First-principles data

Calculations on a Ga atom (bonded to 5 O; 2.75 Å from the defect) at an O vacancy holding one H (charge -1; as H on metal; the missing O was bonded to 1 In, 1 Ga and 2 Zn; nearest metals Ga at 1.5 Å, In at 1.9 Å, Zn at 2.2 Å, In at 3.0 Å and In at 3.6 Å) in amorphous indium gallium zinc oxide with an atomic ratio of In:Ga:Zn = 2:1:2 with r2SCAN (remark: such values missed their lab check; a learned potential made the glass; metals trap two of the electrons, and in HSE06 such forms are almost never as stable as charge +1) yield a ⁷¹Ga quadrupolar coupling constant C_Q of 23.5 MHz and an electric-field-gradient (EFG) asymmetry η of 0.48. With r2SCAN, we obtain for a Ga atom (bonded to 4 O; 2.99 Å from the defect) at interstitial H (charge +1; as a hydroxyl; nearest metals Ga at 2.5 Å, Zn at 2.5 Å, Zn at 2.7 Å, Ga at 2.8 Å and Ga at 3.0 Å) in non-crystalline InGaZnO$_4$ (remark: such values missed their lab check; a learned potential made the glass; includes a lasting rearrangement of the glass) a ⁷¹Ga quadrupolar coupling constant C_Q of 18.0 MHz and an electric-field-gradient (EFG) asymmetry η of 0.47. With HSE06 on r2SCAN geometries, we obtain for a Ga atom (bonded to 6 O; 3.62 Å from the defect) at interstitial H (charge -1; as H on metal; nearest metals In at 1.9 Å, In at 2.0 Å, Ga at 2.8 Å, Ga at 3.0 Å and In at 3.5 Å) in amorphous indium gallium zinc oxide with an atomic ratio of In:Ga:Zn = 3:2:1 (remark: such values missed their lab check; a learned potential made the glass; the structure isn't a minimum in HSE06; usually not the lowest form at this charge) a ⁷¹Ga quadrupolar coupling constant C_Q of 8.4 MHz. With HSE06 on r2SCAN geometries, we obtain for a Ga atom (bonded to 5 O; to 4 O without the defect; 2.37 Å from the defect) at interstitial H (charge +1; as a hydroxyl; nearest metals Ga at 2.4 Å, In at 2.6 Å, In at 2.7 Å, In at 3.0 Å and Ga at 3.3 Å) in amorphous In-Ga-Zn oxide (In:Ga:Zn = 2:2:1) (remark: such values missed their lab check; a learned potential made the glass; includes a lasting rearrangement of the glass) a ⁷¹Ga quadrupolar coupling constant C_Q of -16.2 MHz. Calculations on a Ga atom (bonded to 4 O; 3.65 Å from the defect) at an O vacancy holding one H (charge +1; as H on metal; the missing O was bonded to 1 In, 1 Ga and 2 Zn; nearest metals Ga at 1.8 Å, Zn at 1.9 Å, In at 2.4 Å, Zn at 2.6 Å and Ga at 3.6 Å) in amorphous In-Ga-Zn oxide (In:Ga:Zn = 1:3:2) with r2SCAN (remark: such values missed their lab check; a learned potential made the glass; the sign means little, as η is near 1) yield a ⁷¹Ga quadrupolar coupling constant C_Q of -15.8 MHz and an electric-field-gradient (EFG) asymmetry η of 0.90. Calculations on a Ga atom (with a share of the trapped electrons; neighbours O at 1.90, 1.90, 1.92 and 2.25 Å; nearest metal Ga at 2.48 Å; 1.78 Å from the defect) at an O vacancy (charge 0; the missing O was bonded to 4 Ga; nearest metals Ga at 1.5 Å, Ga at 1.8 Å, Ga at 2.3 Å, Ga at 2.3 Å and Ga at 3.4 Å) in amorphous Ga2O3 with HSE06 on r2SCAN geometries (remark: such values missed their lab check; a learned potential made the glass) yield a ⁷¹Ga quadrupolar coupling constant C_Q of -21.2 MHz and an electric-field-gradient (EFG) asymmetry η of 0.26. With HSE06 on r2SCAN geometries, we obtain for a Ga atom (with a share of the trapped electrons; neighbours O at 1.83, 1.90 and 1.95 Å; nearest metal Ga at 2.38 Å; 2.29 Å from the defect) at an O vacancy holding one H (charge -1; as H on metal; the missing O was bonded to 3 Ga; nearest metals Ga at 1.8 Å, Ga at 1.9 Å, Ga at 2.3 Å, Zn at 3.1 Å and Zn at 3.2 Å) in amorphous Ga-Zn oxide (Ga:Zn = 1:1) (remark: such values missed their lab check; a learned potential made the glass; metals trap two of the electrons, and in HSE06 such forms are almost never as stable as charge +1) a ⁷¹Ga quadrupolar coupling constant C_Q of 29.9 MHz and an electric-field-gradient (EFG) asymmetry η of 0.45. Calculations on a Ga atom (neighbours O at 1.81, 1.82, 1.85 and 1.91 Å; nearest metal Ga at 3.17 Å; 2.41 Å from the defect) at interstitial H (charge +1; as a hydroxyl; nearest metals Ga at 2.3 Å, Ga at 2.4 Å, Ga at 2.5 Å, In at 3.1 Å and In at 3.2 Å) in amorphous oxide of In and Ga in the atomic ratio 1:5 with HSE06 on r2SCAN geometries (remark: such values missed their lab check; a learned potential made the glass) yield a ⁷¹Ga quadrupolar coupling constant C_Q of 15.6 MHz and an electric-field-gradient (EFG) asymmetry η of 0.24. Calculations on a Ga atom (bonded to 5 O; to 4 O without the defect; 2.83 Å from the defect) at interstitial H (charge -1; as a hydroxyl; nearest metals Zn at 2.4 Å, Zn at 2.5 Å, Zn at 2.6 Å, Zn at 2.8 Å and Ga at 2.8 Å) in amorphous oxide of Ga and Zn in the atomic ratio 2:1 with r2SCAN (remark: such values missed their lab check; a learned potential made the glass; metals trap two of the electrons, and in HSE06 such forms are almost never as stable as charge +1; includes a lasting rearrangement of the glass) yield a ⁷¹Ga quadrupolar coupling constant C_Q of -14.8 MHz and an electric-field-gradient (EFG) asymmetry η of 0.67. With r2SCAN, we obtain for a Ga atom (bonded to 4 O; 2.62 Å from the defect) at interstitial H (charge +1; as a hydroxyl; nearest metals Ga at 2.4 Å, In at 2.5 Å, Ga at 2.6 Å, In at 2.7 Å and Ga at 2.8 Å) in amorphous oxide of In and Ga in the atomic ratio 1:2 (remark: such values missed their lab check; a learned potential made the glass) a ⁷¹Ga quadrupolar coupling constant C_Q of -12.6 MHz and an electric-field-gradient (EFG) asymmetry η of 0.25. Calculations on a Ga atom (with a share of the trapped electrons; neighbours O at 1.91, 1.91 and 2.02 Å; nearest metal In at 2.86 Å; 1.4 Å from the defect) at an O vacancy (charge 0; the missing O was bonded to 1 In, 1 Ga and 1 Zn; nearest metals Ga at 1.4 Å, In at 1.8 Å, Zn at 2.4 Å, Zn at 3.2 Å and Zn at 3.3 Å) in amorphous In-Ga-Zn oxide (In:Ga:Zn = 1:1:2) with r2SCAN (remark: such values missed their lab check; a learned potential made the glass) yield a ⁷¹Ga quadrupolar coupling constant C_Q of -22.4 MHz and an electric-field-gradient (EFG) asymmetry η of 0.74. With LAK on r2SCAN geometries, we obtain for a Ga atom (bonded to 4 O; 3.88 Å from the defect) at interstitial H (charge -1; as a hydroxyl; nearest metals Zn at 2.4 Å, Zn at 2.4 Å, Ga at 3.1 Å, In at 3.4 Å and Ga at 3.4 Å) in amorphous indium gallium zinc oxide with an atomic ratio of In:Ga:Zn = 1:1:4 (remark: such values missed their lab check; a learned potential made the glass; metals trap two of the electrons, and in HSE06 such forms are almost never as stable as charge +1) a ⁷¹Ga quadrupolar coupling constant C_Q of -14.7 MHz. Calculations on a Ga atom (bonded to 5 O at 1.90 to 1.99 Å) in amorphous indium gallium zinc oxide with an atomic ratio of In:Ga:Zn = 1:4:1 (defect-free quenched configuration #2) with LAK on r2SCAN geometries (remark: such values missed their lab check; a learned potential made the glass) yield a ⁷¹Ga quadrupolar coupling constant C_Q of 21.0 MHz. Calculations on a Ga atom (bonded to 4 O; 2.49 Å from the defect) at interstitial H (charge +1; as a hydroxyl; nearest metals Ga at 2.4 Å, In at 2.5 Å, Ga at 2.5 Å, In at 2.5 Å and In at 2.6 Å) in amorphous oxide of In and Ga in the atomic ratio 3:1 with HSE06 on r2SCAN geometries (remark: such values missed their lab check; a learned potential made the glass; the structure isn't a minimum in HSE06; the sign means little, as η is near 1) yield a ⁷¹Ga quadrupolar coupling constant C_Q of 8.1 MHz. With LAK on r2SCAN geometries, we obtain for a Ga atom (bonded to 4 O; 3.35 Å from the defect) at interstitial H (charge -1; as a hydroxyl; nearest metals Ga at 2.5 Å, In at 2.6 Å, Ga at 2.8 Å, In at 3.2 Å and In at 3.3 Å) in amorphous oxide of In and Ga in the atomic ratio 1:1 (remark: such values missed their lab check; a learned potential made the glass; metals trap two of the electrons, and in HSE06 such forms are almost never as stable as charge +1) a ⁷¹Ga quadrupolar coupling constant C_Q of -23.5 MHz. Calculations on a Ga atom (bonded to 4 O at 1.84 to 1.87 Å) in amorphous indium gallium zinc oxide with an atomic ratio of In:Ga:Zn = 1:3:6 (defect-free quenched configuration #4) with HSE06 on r2SCAN geometries (remark: such values missed their lab check; a learned potential made the glass) yield a ⁷¹Ga quadrupolar coupling constant C_Q of -9.3 MHz. With LAK on r2SCAN geometries, we obtain for a Ga atom (bonded to 4 O; to 5 O without the defect; 2.28 Å from the defect) at an O vacancy holding one H (charge +1; as H on metal; the missing O was bonded to 1 In, 2 Ga and 1 Zn; nearest metals Ga at 1.8 Å, Zn at 2.0 Å, Ga at 2.3 Å, In at 2.6 Å and In at 3.3 Å) in amorphous indium gallium zinc oxide with an atomic ratio of In:Ga:Zn = 2:1:3 (remark: such values missed their lab check; a learned potential made the glass) a ⁷¹Ga quadrupolar coupling constant C_Q of -27.4 MHz. Calculations on a Ga atom (neighbours O at 1.82, 1.83, 1.91 and 1.99 Å; nearest metal Zn at 2.89 Å; 2.32 Å from the defect) at an O vacancy (charge +2; the missing O was bonded to 2 In, 1 Ga and 1 Zn; nearest metals In at 2.0 Å, Zn at 2.3 Å, Ga at 2.3 Å, In at 2.7 Å and In at 3.4 Å) in amorphous indium gallium zinc oxide with an atomic ratio of In:Ga:Zn = 4:2:3 with LAK on r2SCAN geometries (remark: such values missed their lab check; a learned potential made the glass; the structure isn't a minimum in HSE06) yield a ⁷¹Ga quadrupolar coupling constant C_Q of -26.9 MHz and an electric-field-gradient (EFG) asymmetry η of 0.60. With HSE06 on r2SCAN geometries, we obtain for a Ga atom (bonded to 4 O; to 5 O without the defect; 2.95 Å from the defect) at an O vacancy holding one H (charge -1; as H on metal; the missing O was bonded to 1 In and 2 Ga; nearest metals Zn at 1.7 Å, In at 1.8 Å, In at 2.3 Å, In at 2.4 Å and Ga at 3.5 Å) in amorphous In-Ga-Zn oxide (In:Ga:Zn = 4:1:1) (remark: such values missed their lab check; a learned potential made the glass; metals trap two of the electrons, and in HSE06 such forms are almost never as stable as charge +1) a ⁷¹Ga quadrupolar coupling constant C_Q of 23.3 MHz. With r2SCAN, we obtain for a Ga atom (bonded to 4 O; 3.36 Å from the defect) at an O vacancy (charge 0; the missing O was bonded to 1 In and 2 Ga; nearest metals Ga at 1.4 Å, In at 1.7 Å, Ga at 2.9 Å, Zn at 3.3 Å and Ga at 3.4 Å) in amorphous indium gallium zinc oxide with an atomic ratio of In:Ga:Zn = 1:2:1 (remark: such values missed their lab check; a learned potential made the glass) a ⁷¹Ga quadrupolar coupling constant C_Q of -15.1 MHz and an electric-field-gradient (EFG) asymmetry η of 0.50. Calculations on a Ga atom (bonded to 4 O at 1.80 to 1.91 Å) (the lower in coupling of 2 such) in amorphous In-Ga-Zn oxide (In:Ga:Zn = 2:1:1) (defect-free, quenched sample 1) with r2SCAN with semicore states (remark: such values missed their lab check; a learned potential made the glass) yield a ⁷¹Ga quadrupolar coupling constant C_Q of 17.5 MHz.